First-principles data

Crystal	Case	Method	Remark	Shortest bond from adsorbate Al to surface Ni [Å]	Shortest bond from adsorbate Al to surface Al [Å]	Shortest bond from adsorbate H to surface Ni [Å]	Longest Al-C bond length within the adsorbate [Å]	Al-H bond length within the adsorbate [Å]
AlH(CH$_3$)$_2$* on Al/Ni-terminated NiAl(110) precovered with 7.5 CH$_3$/nm²	slab cell with a surface area of 0.94 nm²	rev-vdW-DF2	the layer rearranges into a lower form than its reference; an adsorbed state may be short-lived	2.56	2.87	1.54	2.02	1.85